Simulation summary

hexagonal potassium beryllium hydride KBe$_2$H$_5$ in P6mm by DFT-HSE06 → volume 11 Å³/atom
trigonal LaGeRuO$_6$ in P$\bar{3}$1m by DFT-r2SCAN → volume 13 Å³/atom
cubic Mg-Cd-Sn compound MgCdSn in F$\bar{4}$3m by r2SCANh → volume 26 Å³/atom
rhombohedral CsLa$_4$Sb$_3$Se$_2$ in R3m by DFT-HSE06 → volume 36 Å³/atom